Computed values

1. ordered In0.5Al0.5S0.5Se0.5 (Pm, #6): r²SCAN+D4 direction-averaged hole mass mh (harmonic mean) 0.419 m0
2. MnFeB8 (P2/m), (110) surface, 10.0 Å film: GGA-PBE (remark: doubtful) WF 4.96 eV
3. TiO2(B), (001) slab, film thickness 18.8 Å: GGA-PBE EA 4.52 eV [lab value: TiO2 (rutile, P42/mnm): electron affinity = 4 eV]
4. Ta2CSe(010) slab (Imm2, #44), film thickness 6.4 Å: r²SCAN WF 4.73 eV
5. ordered Al0.5In1.5PO5 (P1, #1): SevenNet-l3i5+D3(BJ) (machine-learned potential) bulk modulus 65 GPa
6. Ni-Bi compound Ni3Bi4 (C2/m, #12), (001) slab, film thickness 5.5 Å: GGA-PBE calculated band gap Eg 0.00 eV
7. ordered Cd0.5Mg0.5S0.5Se0.5(11-20) slab (P3m1, #156), film thickness 8.3 Å: GGA-PBEsol surface energy per unit area 0.42 J/m2
8. PtNiGe (platinum nickel germanide) (Pmmn, #59), Cu dopant on a Ni site (Cu(Ni)), doped with 12.5% copper: GGA-PBEsol average DOS within approximately ±0.4 eV of the Fermi level 0.451 states/eV per atom
9. ordered Cd0.25Hg0.25Mg0.25Zn0.25Se (Aem2, #39): PET-MAD-S 1.6 (machine-learned potential) enthalpy of formation -0.83 eV/atom
10. MnP-type PtSi, neutral Si-on-Pt antisite (Si(Pt)), 32-site supercell: GGA-PBE average DOS within approximately ±0.4 eV of the Fermi level 0.296 states/eV per atom
11. ZnSnSe2 (Pm), Sb substituting for Sn, 1 in 8: GGA-PBE calculated E_gap (HOMO-LUMO) 0.000 eV
12. WNbS2Te2 (Cm, #8), free-standing 2D crystal, 1L nanosheet: DFT-LDA average DOS within approximately ±0.2 eV of the Fermi level 0.689 states/eV per atom